DFT results

| compound | case | theory | remark | result |
|---|---|---|---|---|
| interstitial H near the interface of HfO2/SiO2 on Si0.5Ge0.5(001) strained to Si | 1.3 Å into the amorphous SiO2 from interface 1, the upper (001) face of Si0.5Ge0.5 against SiO2, bonded to 1 Si at charge +1, bonded to 1 Si at charge -1 | DFT-HSE06 | one site in one model; one charge is only metastable; its rebonding leaves an atom further out short of a bond; not converged with the cell's size; this method missed its lab check | (+1/-1) charge transition level above the VBM of Si₀.₅Ge₀.₅ -0.05 eV; EC − Et (+1/-1, Si₀.₅Ge₀.₅) 0.79 eV; +1/-1 trap level above the valence band edge of amorphous SiO₂ 4.34 eV; conduction band minimum of amorphous SiO₂ minus the (+1/-1) charge transition level 3.13 eV; +1/-1 trap level above the valence band edge of amorphous HfO₂ 3.65 eV; conduction band minimum of amorphous HfO₂ minus the (+1/-1) charge transition level 1.90 eV |
| germanium vacancy (V_Ge) near the interface of SiO₂ with (001)-oriented Si₀.₅Ge₀.₅ biaxially strained to match silicon | 9.0 Å deep in Si₀.₅Ge₀.₅ from interface 2, site coordinated by 2 Ge and 2 Si | HISS | one site in one model; one charge is only metastable; the defect moves or rebonds away from this site; the same calculation in HSE06 missed its lab check | (-3/-4) charge transition level above the VBM of Si₀.₅Ge₀.₅ 1.63 eV |
| Si vacancy with added H near the interface of pseudomorphic Si0.5Ge0.5 on Si(001) | 3.4 Å on the silicon side of interface no. 1 | DFT-r2SCAN | one site in one model; the same calculation in HSE06 missed its lab check | (0/-1) charge transition level above the VBM of Si₀.₅Ge₀.₅ 0.09 eV |